Compound & Symmetry & Case & Theory & Remark & Result & experiment \\
\hline
Sc$_{2}$VO$_{5}$ & I$\bar{4}$, #82 & aluminum substitutional on vanadium (4-fold site), on 1 of 5 sublattice sites & HSE12 & doubtful & calculated widest gap near the Fermi level 2.576 eV & - \\
GaB$_{3}$N$_{3}$P(11$\bar{2}$0) & P3m1, #156 & 5.8 Å thin film & optPBE-vdW & - & calculated band gap 1.0 eV & - \\
Sn$_{2}$Si$_{5}$CGe$_{6}$ & P1, #1 & neutral carbon-on-germanium antisite defect (site 5 of 6), 28-site supercell & M11 & doubtful & calculated widest gap near the Fermi level 3.015 eV; calculated gap between filled and empty levels 3.015 eV & - \\
TaNbCrFe(110) & P4mm, #99 & 4.3 Å thin film & r2SCAN & - & surface energy 2.5 J/m² & - \\
Ca2Rh3As & R-3m & neutral Ca vacancy, 24-atom cell, from the pure elements & HSE06 & doubtful: it includes the strain energy of another functional's geometry & formation energy 2.2 eV & - \\
Cs$_{5}$HF$_{4}$ & I4/m, #87 & - & PBEsol & - & calculated band gap 3.2 eV & - \\
cinnabar-type cadmium telluride & - & zinc substitutional on cadmium, on 1 of 12 sublattice sites & r2SCAN & - & calculated widest gap near the Fermi level 0.618 eV; calculated gap between filled and empty levels 0.618 eV & undoped CdTe (F-43m): band gap 1.47 eV (300 K) \\
Cd5S3Se2 & Cm & - & r2SCAN & - & volume 27 Å³ per atom & - \\
Cs$_{3}$H$_{2}$F(100) & I4/mmm, #139 & 4.3 Å thin film & PET-MAD-S 1.6 (machine-learned potential) & - & surface energy 0.2 J/m² & - \\
Pd$_{3}$Au$_{4}$Cu(010) & C2/m, #12 & 6.0 Å thin film & LDA & doubtful: it includes the strain energy of another functional's geometry & surface energy 2.0 J/m² & - \\
SnPb$_{3}$Se$_{2}$Te$_{2}$ & Fmm2, #42 & - & HSE06 & doubtful: it includes the strain energy of another functional's geometry & energy of mixing from Pb2SeTe and Sn2SeTe in the Pmm2 structure -8.541 meV/atom & - \\
Fe$_{7}$Ni & I4/mmm, #139 & gold substitutional on iron (site 2 of 3), on 1 of 28 sublattice sites & PBEsol & - & lattice constant a 3.977 Å; lattice constant c 11.42 Å; mean distance from the doped site to its 8 nearest neighbours 2.548 Å; change in volume per atom 2.676 % & - \\
Ga$_{3}$N$_{2}$P & I$\bar{4}$m2, #119 & neutral missing phosphorus atom, 30-atom host supercell, chemical potentials taken from the elemental phases & PET-MAD-S 1.6 (machine-learned potential) & - & formation energy 0.3 eV & - \\
α-rhombohedral boron & - & substitutional phosphorus impurity (7-fold site), on 1 of 48 sublattice sites & r2SCAN & - & lattice constant a 4.931 Å; lattice constant c 12.52 Å; mean distance from the doped site to its 7 nearest neighbours 2.027 Å; change in volume per atom 2.899 % & - \\
InAlPSb & Pmm2, #25 & - & r2SCAN & - & lattice constant a 4.251 Å; lattice constant b 4.254 Å; lattice constant c 18.06 Å & - \\
Cs2SnBrI3 & Immm & - & PBEsol & without LO-TO splitting & highest zone-center phonon 92 cm⁻¹ & - \\
ZrNi$_{2}$Si$_{2}$ & I4/mmm, #139 & - & HSE12s & - & density of states within about 0.4 eV of the Fermi level 0.375 states/eV per atom & - \\
Sc$_{5}$Al$_{3}$ & P4/mmm, #123 & - & PBEsol & - & lowest optical phonon at the zone centre (negative if imaginary) 95.27 cm⁻¹ & - \\
SnGe$_{2}$Se$_{2}$Te(110) & Cmc2$_{1}$, #36 & 11.4 Å thin film & HSE06 & - & electron affinity 3.5 eV & - \\
V$_{3}$Fe$_{2}$(110) & P4/mmm, #123 & 8.1 Å thin film & r2SCAN+rVV10 & doubtful & work function 4.5 eV & - \\
K2Li2PbO4 & C2/m & neutral K interstitial, 27-atom cell, from the pure elements & HSE06 & doubtful: it includes the strain energy of another functional's geometry & formation energy 2.4 eV & - \\
Ca$_{6}$AuSb$_{2}$ & - & (10$\bar{1}$0) thin film, approximately 14 Å thick, indexed in the ordered unit cell, with La on the outermost Ca sites & PBEsol & - & calculated band gap 0.0 eV & - \\
Mg$_{6}$In$_{2}$N & P4/mmm, #123 & tin substitutional on indium, on 1 of 8 sublattice sites & r2SCAN & - & lattice constant a 4.403 Å; lattice constant c 8.846 Å; mean distance from the doped site to its 12 nearest neighbours 3.119 Å; change in volume per atom 0.114 % & - \\
BaMgS$_{2}$(001) & Pnma, #62 & 20.7 Å thin film & TASK & - & ionization energy 6.0 eV & - \\